Simulation summary

When interstitial H in Cu3PSe4 (space group Pmn21) (in the growth that favours it most) is calculated with r²SCAN with HSE06 band edges, the formation energy at the VBM for charge state +1 is 1.39 eV, the formation energy at the VBM for charge state 0 is 1.97 eV and the formation energy at the VBM for charge state -1 is 2.14 eV. When an Ag-on-Bi antisite defect in tetragonal AgBiCr₂O₈ (space group I4̄, no. 82) (chemical potential limit: equilibrium with host decomposition phases) is calculated with r²SCAN with HSE06 band edges (remark: further charges may be stable; By its imaginary polar vibration the perfect crystal would distort at 0 K, and these numbers are for the undistorted form), the formation energy at the VBM for charge state 0 is 2.76 eV and the formation energy at the VBM for charge state -2 is 3.70 eV. We ran r²SCAN with HSE06 band edges on interstitial O in TlCd(NO2)3 (space group R3) (in equilibrium with the phases into which the crystal would decompose) and found that its formation energy at the VBM for charge state +1 is 1.98 eV, its formation energy at the VBM for charge state 0 is 2.18 eV, its formation energy at the VBM for charge state -1 is 3.41 eV and its formation energy at the VBM for charge state -2 is 6.66 eV. When Al on the Zn site in tetragonal CaZnF₄ (space group I4₁/a, no. 88) (in the growth limit that most favours this defect) is calculated with r²SCAN with HSE06 band edges, the formation energy at the VBM for charge state +1 is -4.75 eV, the formation energy at the VBM for charge state 0 is 1.85 eV and the formation energy at the VBM for charge state -1 is 9.24 eV.